Calculated properties

* hexagonal La2O3 (P-3m1), Y on La's site next to interstitial O, charge 0, on the O site with 6 La at 2.73 Å: DFT-r2SCAN (remark: such values missed their lab check) O 1s initial-state CLS (binding-energy scale, perfect-crystal reference) of one atom at a distance of 3.3 Å from the defect centre 0.02 eV, initial-state O 1s core-level binding-energy shift relative to the perfect crystal, averaged over 2 atoms 3.4 Å from the defect center -0.04 eV, O 1s initial-state CLS (binding-energy scale, perfect-crystal reference) of one atom at a distance of 3.8 Å from the defect centre 0.02 eV, O 1s initial-state CLS (binding-energy scale, perfect-crystal reference) of one atom at a distance of 4.2 Å from the defect centre 0.06 eV, O 1s initial-state CLS (binding-energy scale, perfect-crystal reference) of one atom at a distance of 4.4 Å from the defect centre -0.01 eV, O 1s initial-state CLS (binding-energy scale, perfect-crystal reference) of one atom at a distance of 4.8 Å from the defect centre -0.09 eV
* monoclinic hafnium(IV) oxide (P21/c), defect pair of sulfur on the oxygen site and titanium on the hafnium site (S_{O}–Ti_{Hf}), charge +2, on the O site with 3 Hf at 2.04 to 2.14 Å: DFT-r2SCAN (remark: such values missed their lab check) initial-state O 1s core-level binding-energy shift relative to the perfect crystal (single atom 3.3 Å from the defect center, lower value of the 2 inequivalent sites at that distance) 0.63 eV, initial-state O 1s core-level binding energy shift relative to the pristine crystal for an atom 3.3 Å from the defect center (higher value of 2 inequivalent site types at that distance) 0.76 eV, initial-state O 1s core-level binding-energy shift relative to the perfect crystal (single atom 3.5 Å from the defect center, lower value of the 2 inequivalent sites at that distance) 0.20 eV, initial-state O 1s core-level binding energy shift relative to the pristine crystal for an atom 3.5 Å from the defect center (higher value of 2 inequivalent site types at that distance) 0.26 eV, O 1s initial-state CLS (binding-energy scale, perfect-crystal reference) of one atom at a distance of 3.6 Å from the defect centre 0.48 eV, O 1s initial-state CLS (binding-energy scale, perfect-crystal reference) of one atom at a distance of 4.8 Å from the defect centre 0.67 eV
* monoclinic ZrO2 (P21/c), Nb on Zr's site next to Y on Zr's site, charge 0: DFT-r2SCAN (remark: such values missed their lab check) initial-state O 1s core-level binding-energy shift relative to the perfect crystal (single atom 3.0 Å from the defect center, lower value of the 2 inequivalent sites at that distance) -0.12 eV, initial-state O 1s core-level binding energy shift relative to the pristine crystal for an atom 3.0 Å from the defect center (higher value of 2 inequivalent site types at that distance) 0.24 eV, O 1s initial-state CLS (binding-energy scale, perfect-crystal reference) of one atom at a distance of 3.3 Å from the defect centre -0.27 eV, initial-state O 1s core-level binding-energy shift relative to the perfect crystal (single atom 3.8 Å from the defect center, lower value of the 2 inequivalent sites at that distance) -0.22 eV, initial-state O 1s core-level binding energy shift relative to the pristine crystal for an atom 3.8 Å from the defect center (higher value of 2 inequivalent site types at that distance) 0.17 eV, O 1s initial-state CLS (binding-energy scale, perfect-crystal reference) of one atom at a distance of 4.0 Å from the defect centre 0.29 eV
* bixbyite diindium trioxide, defect pair of nitrogen on the oxygen site and titanium on the indium site (N_{O}–Ti_{In}), charge +2, on the In site with 6 O at 2.13 to 2.23 Å: DFT-r2SCAN (remark: such values missed their lab check) O 1s initial-state CLS (binding-energy scale, perfect-crystal reference) of one atom at a distance of 1.5 Å from the defect centre 2.59 eV, O 1s initial-state CLS (binding-energy scale, perfect-crystal reference) of one atom at a distance of 2.3 Å from the defect centre 1.14 eV, O 1s initial-state CLS (binding-energy scale, perfect-crystal reference) of one atom at a distance of 2.4 Å from the defect centre 0.87 eV, O 1s initial-state CLS (binding-energy scale, perfect-crystal reference) of one atom at a distance of 2.5 Å from the defect centre 0.86 eV, O 1s initial-state CLS (binding-energy scale, perfect-crystal reference) of one atom at a distance of 2.8 Å from the defect centre 1.01 eV, O 1s initial-state CLS (binding-energy scale, perfect-crystal reference) of one atom at a distance of 3.6 Å from the defect centre 0.87 eV
* monoclinic gallium sesquioxide, defect pair of carbon on the oxygen site and titanium on the gallium site (C_{O}–Ti_{Ga}), charge +1, on the O site with 3 Ga at 1.84 to 1.94 Å and the Ga site with 6 O at 1.94 to 2.07 Å: DFT-r2SCAN (remark: such values missed their lab check) O 1s initial-state CLS (binding-energy scale, perfect-crystal reference) of one atom at a distance of 4.5 Å from the defect centre 0.48 eV, O 1s initial-state CLS (binding-energy scale, perfect-crystal reference) of one atom at a distance of 4.6 Å from the defect centre 0.48 eV
* hafnium zirconate (Pc), defect pair of gallium on the hafnium site and yttrium on the zirconium site (Ga_{Hf}–Y_{Zr}), polar orthorhombic phase, Hf and Zr in alternate (001) planes, charge 0: DFT-r2SCAN (remark: such values missed their lab check) O 1s initial-state CLS (binding-energy scale, perfect-crystal reference) of one atom at a distance of 3.0 Å from the defect centre -0.31 eV, O 1s initial-state CLS (binding-energy scale, perfect-crystal reference) of one atom at a distance of 3.1 Å from the defect centre -0.42 eV, O 1s initial-state CLS (binding-energy scale, perfect-crystal reference) of one atom at a distance of 3.2 Å from the defect centre -0.10 eV, O 1s initial-state CLS (binding-energy scale, perfect-crystal reference) of one atom at a distance of 3.4 Å from the defect centre 0.26 eV, initial-state O 1s core-level binding-energy shift relative to the perfect crystal (single atom 3.6 Å from the defect center, lower value of the 2 inequivalent sites at that distance) -0.44 eV, initial-state O 1s core-level binding energy shift relative to the pristine crystal for an atom 3.6 Å from the defect center (higher value of 2 inequivalent site types at that distance) 0.15 eV
* alpha-quartz GeO2 (P3121), interstitial H next to interstitial H, charge 0: DFT-r2SCAN (remark: such values missed their lab check) initial-state O 1s core-level binding-energy shift relative to the perfect crystal, averaged over 2 atoms 2.3 Å from the defect center -0.15 eV, initial-state O 1s core-level binding-energy shift relative to the perfect crystal, averaged over 2 atoms 2.4 Å from the defect center -0.07 eV, initial-state Ge 2p core-level binding-energy shift relative to the perfect crystal, averaged over 2 atoms 2.6 Å from the defect center 0.04 eV, initial-state O 1s core-level binding-energy shift relative to the perfect crystal, averaged over 2 atoms 2.7 Å from the defect center 0.01 eV, initial-state Ge 2p core-level binding-energy shift relative to the perfect crystal, averaged over 2 atoms 2.9 Å from the defect center 0.02 eV, initial-state O 1s core-level binding-energy shift relative to the perfect crystal, averaged over 2 atoms 2.9 Å from the defect center -0.01 eV
* cuprite (red copper oxide), defect pair of chlorine on the oxygen site and chlorine on the oxygen site (Cl_{O}–Cl_{O}), charge 0: DFT-r2SCAN (remark: such values missed their lab check) O 1s initial-state CLS (binding-energy scale, perfect-crystal reference) of one atom at a distance of 3.1 Å from the defect centre -0.52 eV, O 1s initial-state CLS (binding-energy scale, perfect-crystal reference) of one atom at a distance of 4.6 Å from the defect centre -0.43 eV
* zircon-type hafnium(IV) silicate, defect pair of aluminum on the silicon site and a silicon-on-hafnium antisite defect (Al_{Si}–Si_{Hf}), charge -1: DFT-r2SCAN (remark: such values missed their lab check) O 1s initial-state CLS (binding-energy scale, perfect-crystal reference) of one atom at a distance of 0.2 Å from the defect centre -0.34 eV, initial-state O 1s core-level binding energy shift relative to the pristine crystal, averaged over 2 atoms at 2.6 Å from the defect center (lower value of 2 inequivalent site types at that distance) 0.27 eV, initial-state O 1s core-level binding energy shift relative to the pristine crystal for an atom 2.6 Å from the defect center (higher value of 2 inequivalent site types at that distance) 0.58 eV, initial-state O 1s core-level binding energy shift relative to the pristine crystal, averaged over 2 atoms at 2.7 Å from the defect center (lower value of 2 inequivalent site types at that distance) -1.17 eV, initial-state O 1s core-level binding energy shift relative to the pristine crystal for an atom 2.7 Å from the defect center (higher value of 2 inequivalent site types at that distance) -0.84 eV, initial-state O 1s core-level binding-energy shift relative to the perfect crystal, averaged over 2 atoms 3.0 Å from the defect center -1.06 eV
* alpha-Al2O3 (R-3c), Si on Al's site next to Y on Al's site, charge +1: DFT-r2SCAN (remark: such values missed their lab check) initial-state O 1s core-level binding-energy shift relative to the perfect crystal, averaged over 3 atoms 1.5 Å from the defect center 0.66 eV, initial-state O 1s core-level binding energy shift relative to the pristine crystal, averaged over 3 atoms at 2.8 Å from the defect center (lower value of 2 inequivalent site types at that distance) 0.07 eV, initial-state O 1s core-level binding energy shift relative to the pristine crystal, averaged over 3 atoms at 2.8 Å from the defect center (higher value of 2 inequivalent site types at that distance) 0.81 eV, initial-state O 1s core-level binding-energy shift relative to the perfect crystal, averaged over 2 atoms 4.3 Å from the defect center 0.49 eV